Compound & Space group & Theory & Remark & Bulk over shear modulus & Longitudinal sound speed [km/s] & Transverse sound speed [km/s] & Mean sound speed [km/s] & Debye temperature [K] & Minimum lattice thermal conductivity [W/(m K)] \\
\hline
IrAsS$_4$ & C2/m & r2SCAN+rVV10 & - & 1.37 & 4.12 & 2.51 & 2.77 & 308 & 0.71 \\
HfMn$_6$Sn$_6$ & P6/mmm & DFT-r2SCAN & metallic, and in good metals electrons carry most of the heat & 1.29 & 4.01 & 2.48 & 2.73 & 306 & 0.71 \\
C$_{18}$H$_{14}$F$_4$N$_2$O$_2$ & P$\bar{1}$ & r2SCAN+rVV10 & - & 2.23 & 4.15 & 2.20 & 2.46 & 350 & 1.1 \\
PbTe$_3$ & P4/mmm & r2SCAN+rVV10 & metallic, and in good metals electrons carry most of the heat & 3.60 & 3.02 & 1.36 & 1.53 & 142 & 0.31 \\
Cu$_3$TaSe$_2$S$_2$ & Cmm2 & DFT-r2SCAN & - & 1.56 & 3.64 & 2.14 & 2.37 & 253 & 0.57 \\
LiPaAsN & P4/nmm & DFT-r2SCAN & - & 1.40 & 4.77 & 2.89 & 3.19 & 373 & 0.90 \\
AgRuTeO$_6$ & P$\bar{3}$1c & DFT-r2SCAN & - & 2.69 & 4.55 & 2.27 & 2.54 & 322 & 0.91 \\
PdCu$_4$Zn$_5$ & P4/mmm & DFT-r2SCAN & metallic, and in good metals electrons carry most of the heat & 4.13 & 4.53 & 1.94 & 2.19 & 279 & 0.86 \\